DFT results

formula; space group; lab value; functional; result
Cu₄HfMg; No. 216; -; r2SCAN; "ρ 9.01 g cm⁻³; decomposition energy (negative if stable) 9 meV per atom; cohesive energy 4.10 eV per atom; total density of states (TDOS) at EF 0.29 per eV per atom"
K₂Se₂; No. 189; -; r2SCAN; "ρ 2.82 g cm⁻³; decomposition energy (negative if stable) -35 meV per atom; cohesive energy 2.81 eV per atom"
westerveldite (FeAs); -; density = 7.85 g/cm³ (300 K); r2SCAN; "ρ 7.75 g cm⁻³; decomposition energy (negative if stable) 0 meV per atom; cohesive energy 3.87 eV per atom; total density of states (TDOS) at EF 0.07 per eV per atom"
MnFe2Co3; P4/mmm; -; revTPSS; "ρ 8.50 g cm⁻³; total density of states (TDOS) at EF 0.28 per eV per atom"
ZrGe₂O₆; No. 162; -; r2SCAN; "ρ 5.87 g cm⁻³; decomposition energy (negative if stable) 35 meV per atom; cohesive energy 5.83 eV per atom"
IrFe₃Sc₂; No. 194; -; r2SCAN; "ρ 8.19 g cm⁻³; decomposition energy (negative if stable) 40 meV per atom; cohesive energy 5.30 eV per atom; total density of states (TDOS) at EF 0.55 per eV per atom"
Cd₄HgS₅; No. 82; Cd4HgS5 (phase not stated): density = 5.492 g/cm³ (orthorhombic, X-ray density from lattice parameters); r2SCAN+rVV10; "ρ 5.35 g cm⁻³; decomposition energy (negative if stable) 12 meV per atom; cohesive energy 2.81 eV per atom"
MgMnN2; Pnma; -; r2SCAN; "ρ 4.14 g cm⁻³; decomposition energy (negative if stable) 211 meV per atom; cohesive energy 4.27 eV per atom"
Sc₅Sb₃S; No. 193; -; r2SCAN; "ρ 5.39 g cm⁻³; decomposition energy (negative if stable) 4 meV per atom; cohesive energy 4.69 eV per atom; total density of states (TDOS) at EF 0.62 per eV per atom"
α-Ca₂SiO₄; No. 164; density = 2.96 g/cm³ (α, 1773 K, X-ray powder diffraction); r2SCAN; "ρ 2.93 g cm⁻³; decomposition energy (negative if stable) 103 meV per atom; cohesive energy 6.11 eV per atom"
GaMgAgTe₃; No. 9; -; r2SCAN; "ρ 5.09 g cm⁻³; decomposition energy (negative if stable) 23 meV per atom; cohesive energy 2.93 eV per atom"
NbTi₅O₁₂; No. 12; -; r2SCAN; "ρ 4.53 g cm⁻³; decomposition energy (negative if stable) 12 meV per atom; cohesive energy 6.78 eV per atom; total density of states (TDOS) at EF 0.37 per eV per atom"
L12 MnNi3; Pm-3m; -; r2SCAN; "ρ 8.59 g cm⁻³; decomposition energy (negative if stable) -33 meV per atom; cohesive energy 4.50 eV per atom; total density of states (TDOS) at EF 0.44 per eV per atom"
(HI)(I2); P21/c; -; r2SCAN+rVV10; "ρ 4.35 g cm⁻³; cohesive energy 1.62 eV per atom"
Ag3Hf2F14; C2/m; -; r2SCAN; "ρ 5.50 g cm⁻³; decomposition energy (negative if stable) 27 meV per atom; cohesive energy 4.52 eV per atom"
Ba4MgSi2N6; Fddd; -; r2SCAN+rVV10; "ρ 5.25 g cm⁻³; decomposition energy (negative if stable) -10 meV per atom; cohesive energy 5.00 eV per atom"